DFT results

Task: estimate the r2SCAN+U shifted to the HSE06 gap result for BaAcCrO4 (I4mm).
Answer: onset of direct absorption at 1 per μm 4.42 eV, calculated onset above band gap 0.55 eV, onset of direct absorption at 10 per μm 5.36 eV, direct absorption at 589 nm 0.00 per μm and efficiency of an ideal solar cell 0.5 μm thick by direct absorption 0.0 %

Q: What does r2SCAN give for Nb₂Co₂InBi (No. 122)?
A: The electrons per atom (filled shells, Nb 4d) is 4.3, the band centre from the valence band top (filled shells, Nb 4d) is -1.94 eV, the electrons per atom (filled shells, Co 3d) is 7.9, the band centre from the valence band top (filled shells, Co 3d) is -1.51 eV, the electrons per atom (filled shells, In 5s) is 1.1 and the band centre from the valence band top (filled shells, In 5s) is -5.99 eV.

Q: What does r2SCAN+rVV10 give for Pd2InTe3 (P-3m1)?
A: The interband ε2 (0.5 eV) is 60, the interband ε2 (0.75 eV) is 57, the interband ε2 (1 eV) is 49, the interband ε2 (1.25 eV) is 41, the interband ε2 (1.5 eV) is 34 and the interband ε2 (2 eV) is 24.

Task: estimate the r2SCAN + spin-orbit coupling result for PbAl2Ti2O8 (P-3).
Answer: valence spin splitting 0.00 meV, valence spin splitting coefficient α 0.00 eV Å, conduction spin splitting 0.00 meV and conduction spin splitting coefficient α 0.00 eV Å

Q: What does r2SCAN+U shifted to the HSE06 gap give for Na₂NiMn₂O₆ (No. 12)?
A: The onset of direct absorption at 1 per μm is 3.60 eV, the calculated onset above band gap is 0.56 eV, the onset of direct absorption at 10 per μm is 3.83 eV, the direct absorption at 589 nm is 0.00 per μm and the efficiency of an ideal solar cell 0.5 μm thick by direct absorption is 0.7 %.

Task: estimate the r2SCAN+rVV10 shifted to the HSE06 gap result for Co(ClO₄)₂ (No. 148).
Answer: refractive index at long wavelengths 1.63, electronic permittivity 2.67, refractive index at 589 nm 1.65, birefringence at long wavelengths 0.009, birefringence at 589 nm 0.009 and Abbe number 73
Experiment gives it a refractive index of 1.5 (at 589 nm).

Task: estimate the r2SCAN result for HfTiNb (No. 12).
Answer: field gradient Vzz (Hf) -12.1 ×10²¹ V/m², field gradient's asymmetry (Hf) 0.74, quadrupole coupling size (Hf) 990 MHz, highest NQR line (Hf) 200 MHz, field gradient Vzz (Ti) 1.85 ×10²¹ V/m² and field gradient's asymmetry (Ti) 0.61

Q: What does r2SCAN+rVV10 give for Tl3La2TbS6 (C2/m)?
A: The mean electron mass is 1.20 electron masses.

Q: What does r2SCAN shifted to the HSE06 gap give for Na₂Al₂O(BO₃)₂ (No. 9)?
A: The refractive index at long wavelengths is 1.54, the electronic permittivity is 2.36, the refractive index at 589 nm is 1.55, the birefringence at long wavelengths is 0.053, the birefringence at 589 nm is 0.055 and the Abbe number is 71.

Q: What does r2SCAN give for AgScHfS₄ (No. 74)?
A: The electron mass (along a) is 0.34 m_e, the electron mass (along b) is 0.36 m_e and the electron mass (along c) is 0.74 m_e.

Q: What does r2SCAN give for La₂Y₂Mg (No. 12)?
A: The absorption of a small sphere in water (400 to 700 nm) is 18 μm²/μm³ and the absorption of a small sphere in water (700 to 1350 nm) is 4.3 μm²/μm³.

Q: What does r2SCAN shifted to the HSE06 gap give for InBO₂ (No. 76)?
A: The calculated onset above band gap is 0.12 eV, the onset of direct absorption at 10 per μm is 2.76 eV, the direct absorption at 589 nm is 0.00 per μm and the efficiency of an ideal solar cell 0.5 μm thick by direct absorption is 17.2 %.

Task: estimate the r2SCAN+rVV10 shifted to the HSE06 gap result for RbAgSe (No. 187).
Answer: refractive index at 589 nm (across c) 2.62 and refractive index at 589 nm (along c) 2.10

Q: What does r2SCAN give for BaAgAu₂Zn (No. 119)?
A: The field gradient Vzz (Ba) is 4.32 ×10²¹ V/m², the field gradient's asymmetry (Ba) is 0.00, the quadrupole coupling size (Ba) is 24.6 MHz, the highest NQR line (Ba) is 12.3 MHz, the field gradient Vzz (Ag) is 2.57 ×10²¹ V/m² and the field gradient's asymmetry (Ag) is 0.00.

Task: estimate the r2SCAN+U result for orthorhombic RbFeO₂.
Answer: electron density of states mass 30 m_e, effective density of conduction states at 300 K 4.1e+21 per cm³, distance to the next conduction band of its spin 0.00 eV, hole mass 18 m_e, hole density of states mass 20 m_e and effective density of valence states at 300 K 2.2e+21 per cm³

Task: estimate the r2SCAN result for Sc₂Ni₁₂Si₇ (No. 147).
Answer: resistivity times mean free path along worst axis 32.9 ×10⁻¹⁶ Ω m²